First-principles data

bare Mo(110) surface relative to amorphous SiO2 with 4.1 OH nm⁻², initial uptake of MoOCl4 after the inhibitor 3-hexyne (100 Pa; a full layer wherever it stays), precursor pressure at the surface 10 Pa
functional: transition-state theory on rev-vdW-DF2//r²SCAN+rVV10 (no better than guessing on published processes)
remark: this method missed its lab check on sticking probabilities; first steps on ideal surfaces, not a film's selectivity; one patch of a glass that a learned potential made; the limits are for a further step that takes 1 s or no time; the slab has a lower form; this approach missed its lab check on selectivity; uptake on Mo(110) is rough
minimum log10 ratio of the uptake rate on Mo(110) to that on SiO2 at 250 °C: 0.8
minimum log10 ratio of the uptake rate on Mo(110) to that on SiO2 at 400 °C: -2.2
minimum log10 ratio of the uptake rate on Mo(110) to that on SiO2 at 550 °C: -4.1
upper limit of log10(R_Mo(110)/R_SiO2) for uptake at 250 °C: 2.3
upper limit of log10(R_Mo(110)/R_SiO2) for uptake at 400 °C: 2.9
upper limit of log10(R_Mo(110)/R_SiO2) for uptake at 550 °C: 3.2